Calculations on brownmillerite-type Sr₂In₂O₅ with DFT (PBEsol) yield a bulk elastic modulus of 107 GPa. Calculations on monoclinic Ni₄AlSi₃ (space group Pm, No. 6) with r2SCAN meta-GGA yield a bulk elastic modulus of 172 GPa. Calculations on La3PbC (space group Pm-3m) with r2SCAN meta-GGA yield a bulk elastic modulus of 64 GPa. Calculations on monoclinic Pd₆Ag₃Te (space group P2₁/m, No. 11) with r2SCAN meta-GGA yield a bulk elastic modulus of 136 GPa. Calculations on rhombohedral ordered Hf₀.₅Ti₀.₅C (space group R-3m, No. 166) with r2SCAN meta-GGA yield a bulk elastic modulus of 250 GPa. With r2SCAN meta-GGA, we obtain for monoclinic Sr₄In₂O₇ (space group P2₁/c, No. 14) a bulk elastic modulus of 67 GPa. Calculations on monoclinic Gd₂SiO₅ (space group C2/c, No. 15) with r2SCAN meta-GGA yield a bulk elastic modulus of 86 GPa. With r2SCAN+U+rVV10, we obtain for Mn3Fe4V6O24 (space group P-1) a bulk elastic modulus of 101 GPa. Calculations on rhombohedral ordered Sb₂Te₁.₅S₁.₅ (space group R3m, No. 160) with r2SCAN+D4 yield a bulk elastic modulus of 30 GPa. With r2SCAN meta-GGA, we obtain for hexagonal MnPtGa (space group P63/mmc) a bulk elastic modulus of 150 GPa. With r2SCAN+U, we obtain for monoclinic Cr(BF₄)F (space group C2/c, No. 15) a bulk elastic modulus of 13 GPa. Calculations on trigonal Mo₂C (space group P-31m, No. 162) with r2SCAN+rVV10 yield a bulk elastic modulus of 317 GPa. Experiment gives Mo2C (phase not stated) a bulk modulus of 307 GPa.